First-principles data

FrFe₂Cl₇ (space group C2/c); r2SCAN+U; mean atomic volume: 30.4 Å3/atom
K3SnTe3 (space group C2/m); r²SCAN; crystal density: 3.57 g/cm^3; energy relative to competing phases: 6 meV per atom; cohesive energy (E_coh): 2.80 eV per atom [measured: K3SnTe3 (monoclinic): density 3.66 g/cm³ (X-ray density)]
CuZnVO₄ (space group R3); HSE; HSE06 bulk modulus: 94 GPa; elastic shear modulus μ at the HSE06 level: 21 GPa; modulus of elasticity (HSE06): 60 GPa
HgGa₂S₂ (space group P3̄m1); r2SCAN+rVV10; mean atomic volume: 22.9 Å3/atom